F-covered Si(111) with one adatom bound to each topmost Si, etch step (*Si)3SiF + HCl(g) → (*Si)2SiClF + *SiH (HCl breaking the Si-Si back bond), cell area 1.15 nm² / HSE06-D3(BJ)//r2SCAN+rVV10 with a ωB97M-V cluster correction (remark: not checked against measurements) / adsorption energy ΔE$_{ads}$ of the unreacted species (more negative = more strongly bound) -0.10 eV / ΔE (separated reactants → product) -0.16 eV
amorphous SiO2 with 4.1 F per nm², etch step (*O)SiF3 + HF(g) → *OH + SiF4(g) (HF breaking the last Si-O back bond; once the site has reacted with 1 HF), at the Si that starts bonded to F at 1.56, F at 1.57, F at 1.57 and O at 1.61 Å, whose 1.61 Å bond breaks, 1.45 nm² cell / HSE06-D3(BJ)//r2SCAN+rVV10 with a CCSD(T) cluster correction (remark: not checked against measurements; one patch of a glass that a learned potential made; one site of one small amorphous model; the surface is metastable, as it has a lower form) / adsorption energy ΔE$_{ads}$ of the unreacted species (more negative = more strongly bound) -0.20 eV / reaction energy from separated reactants to separated products -0.24 eV / adsorbed product complex energy with respect to the isolated reactants -0.42 eV / energy required to desorb the volatile reaction product 0.18 eV